{"formula": "reaction Ru(acac)2(CO)2* → Ru(acac)(CO)2* + acac* on Al-terminated RuAl(100) precovered with 1.9 acac per nm²", "case": "1.61 nm² cell, acac: acetylacetonate", "xc": "optB88-vdW//rev-vdW-DF2", "remark": "the same calculation in rev-vdW-DF2 missed its lab check on clean surfaces' barriers; an adsorbed state may be short-lived; the barrier may be far too high, as the path may not begin at the reactant's lowest pose", "activation energy from the adsorbed reactant [eV]": 1.47}
{"formula": "Ru(tmm)(CO)3/NH3 thermal ALD process for Ru on Ru(10-11)", "case": "doses: 10 Pa for 2 s then 100 Pa for 10 s, with 5 s purges, tmm: trimethylenemethane", "xc": "a mean-field microkinetic model on RPBE//rev-vdW-DF2 (worse than guessing on published processes)", "remark": "this model missed its lab check; the model has no sink for the precursor's carbon, so any that stays limits growth; no growth of Ru, with solid C favoured; that may be false, as this functional puts deposition too far uphill; not yet steady", "net growth per cycle (GPC) of Ru at 300 °C [atoms/nm²]": 0.014}
{"formula": "amorphous 3:1:1 indium-gallium-zinc oxide", "case": "O atom (bonded to 2 In and 1 Zn; 3.50 Å from the defect) at an O vacancy with one H 2.2 Å away (charge -1; as H on metal; the missing O was bonded to 2 In and 1 Zn; the metals nearest to the vacant site are In at 1.6 Å, Zn at 1.7 Å, In at 2.4 Å, Ga at 3.3 Å and In at 3.5 Å)", "xc": "LAK on r²SCAN geometries", "remark": "such values missed their lab check; a learned potential made the glass; it may ionize in a larger cell; metals trap two of the electrons, and in HSE06 such forms are almost never as stable as charge +1", "¹⁷O C_Q [MHz]": 4.23}
{"formula": "one incorporated water molecule, molecular or as an OH pair, in amorphous Ga-Zn-O with atomic ratio Ga:Zn = 1:2", "case": "mean of near-void sites, EF at the CBM, against H₂O vapour", "xc": "HISS", "remark": "a learned potential made the glass; not checked against measurements, and a related check on crystals missed; without dispersion", "ΔHf, charge 0, as a pair of hydroxyls [eV]": -1.25, "ΔHf, charge 0, as an intact molecule [eV]": -0.74}
{"formula": "parallel bilayer of MgBr2 on GaSe with its upper layer shifted 1/6 of the cell's long diagonal from AbbA AbC stacking", "case": "letters read from the bottom, capitals for anions, all layers strained to one lattice, AbbA BcA stacking at 1/3", "xc": "r²SCAN+rVV10", "remark": "not checked against measurements", "relative energy (AbbA BcA stacking taken as zero) [meV per unit cell]": 34.85, "interlayer separation measured between the facing planes of atoms [Å]": 3.680, "potential step (top vacuum minus bottom vacuum) [mV]": 58.2}
{"formula": "a-InGaO (In:Ga = 1:5)", "case": "Ga atom (neighbours O at 1.81, 1.84, 1.85 and 1.88 Å; nearest metal Ga at 2.99 Å; 2.52 Å from the defect) at interstitial H (charge +1; as a hydroxyl; nearest metals Ga at 2.3 Å, Ga at 2.5 Å, Ga at 2.7 Å, In at 2.9 Å and In at 3.1 Å)", "xc": "HSE06 ΔSCF on r²SCAN geometries", "remark": "not checked against measurements; a learned potential made the glass; without the cell's charged background, about 0.2 eV higher per unit of positive charge", "Ga 2p core-level binding energy shift relative to the Ga average in the defect-free film [eV]": -0.05}
{"formula": "titanium diboride (TiB2)", "sg": "P6/mmm", "case": "interstitial Cl diffusion", "xc": "DFT (r2SCAN)", "remark": "not checked against measurements; one hop wasn't confirmed by a DFT saddle, so a barrier may be higher", "activation energy for migration in the (001) plane neglecting zero-point energy [eV]": 1.15, "ZPE-corrected diffusion barrier in the (001) plane [eV]": 1.12}
{"formula": "N vacancy near the interface of a Si3N4 layer on the polar faces of Al0.25Ga0.75N", "case": "5.9 Å into the Al0.25Ga0.75N from interface 2, the N face, (000-1), of Al0.25Ga0.75N against Si3N4, total charge +1, reaction: the N vacancy + H2 → 2 H on its cations", "xc": "r²SCAN + transition-state theory with a kT/h prefactor", "remark": "one path at one site in one model; not checked against measurements", "log10 kr (s⁻¹, ZPE-corrected, T = 125 °C)": -15.8, "log10 kr (s⁻¹, ZPE-corrected, T = 400 °C)": -3.8}